Computed values

[rev-vdW-DF2] AlBr2(ads) on Al3Ta(110) with Al termination: shortest Al-Ta distance (adsorbate Al, surface Ta) = 2.61 angstrom, d_min(Al_ads-Al_surf) = 2.92 angstrom, shortest Br-Al distance (adsorbate Br, surface Al) = 2.85 angstrom, length of the Al–Br bond in the adsorbed state = 2.38 angstrom